Computed values

With TASK, we obtain for an O vacancy with added 2 H near the interface of amorphous Al2O3 on amorphous InGaZn4O7 (2.2 Å into the amorphous InGaZn4O7 from interface 1) (remark: one site in one model; shallow levels aren't counted; the passivant doesn't stay bonded at the defect; includes a wider rearrangement of the stack) an equilibrium trap charge state with EF at Ev of a-InGaZn4O7 of 4 e and a q at EF = E_CBM of amorphous InGaZn4O7 of 0.00 e.

With hybrid DFT (HSE06), we obtain for interstitial O atom in the vicinity of the a-HfO2/a-InGaZn4O7 interface (layer: amorphous HfO2, distance from interface 1: 1.9 Å, bonded atoms: 2 Hf + 1 O (charge +2), 4 Hf (charge -2)) (remark: one site in one model; shallow levels aren't counted) an equilibrium trap charge state with EF at Ev of a-InGaZn4O7 of 2 e and a q at EF = E_CBM of amorphous InGaZn4O7 of -2 e.